{"compound": "cubic Cr23C6", "space_group": "Fm-3m", "system": "substitutional manganese impurity at the chromium site (Mn_{Cr}) (3-fold site), 1 in 23", "method": "MS-B86bl", "remark": "doubtful: the cell isn't fully relaxed", "energy of substitution [eV]": -0.02}
{"compound": "tetragonal Mg2Pt", "space_group": "I4/mcm", "system": "substitutional thallium impurity at the magnesium site (Tl_{Mg}), 1 in 16", "method": "GGA-PBEsol", "energy of substitution [eV]": 0.80}
{"compound": "Sb4Te3", "space_group": "R-3m", "system": "Ga substituting for Sb (6-fold site), 1 in 16", "method": "PET-OMat-S (machine-learned potential)", "energy of substitution [eV]": -0.39}
{"compound": "beta′-Mg9Si5", "system": "substitutional nickel impurity at the silicon site (Ni_{Si}) (site 2 of 3), 1 in 10", "method": "r²SCAN", "energy of substitution [eV]": 0.76}